Computed values

Task: estimate the LAK on r2SCAN geometries result for an O atom (bonded to 1 Ga and 2 Zn; to 1 Ga and 3 Zn without the defect; 2.10 Å from the defect) at interstitial H (charge +1; as a hydroxyl; nearest metals Ga at 2.4 Å, Zn at 2.6 Å, Zn at 2.9 Å, Ga at 3.2 Å and Zn at 3.2 Å) in Ga-Zn-O in the amorphous phase (Ga:Zn at. ratio 1:1) (remark: such values missed their lab check; a learned potential made the glass; includes a lasting rearrangement of the glass).
Answer: quadrupole coupling C_Q of ¹⁷O -3.62 MHz

Q: What does hybrid DFT (HSE06) give for lanthanum on the zirconium site in tetragonal ZrSiO4 (I41/amd) (charge +1, spin 1, about C1 symmetry, nucleus: O with 1 Si at 1.60 Å, 1 Zr at 2.14 Å and 1 La at 2.44 Å, 2.43 Å from the atom with the most spin) (remark: the defect's images may have set the spin's place)?
A: The isotropic ¹⁷O hyperfine coupling a is -2.56 MHz, the axial ¹⁷O hyperfine coupling b (A∥ = a + 2b) is -7.35 MHz, the quadrupole coupling eQVzz/h of ¹⁷O is 3.47 MHz, the field-gradient asymmetry η is 0.61, the net spin on the atom (in its Voronoi cell) is 0.080 electrons and the net s spin on the atom (in its PAW sphere) is 0.001 electrons.

Q: What does DFT (r2SCAN) give for the 14 O atoms (those within 4 Å of the defect) at an O vacancy with one H 2.1 Å away (charge -1; as H on metal; the missing O was bonded to 3 Ga; the metals nearest to the vacant site are Ga at 1.4 Å, Ga at 1.6 Å, Ga at 2.2 Å, Ga at 3.2 Å and Ga at 3.6 Å) in amorphous form of Ga2O3 (remark: not checked against measurements; a learned potential made the glass; metals trap two of the electrons; without the cell's charged background, about 0.2 eV higher per unit of positive charge)?
A: The mean initial-state O 1s binding-energy shift (relative to the same atoms without the defect) is -0.14 eV.

Task: estimate the r2SCAN+rVV10 on r2SCAN geometries result for an extra Ti atom in amorphous LaAlO3 (charge +1, Fermi level at mid-gap, mean over cells' lowest sites) (remark: not checked against measurements; a learned potential made the glass; charge or spin leaves the guest in some cells).
Answer: solution energy (against bulk Ti) -0.60 eV and solution energy (against a free Ti atom) -5.47 eV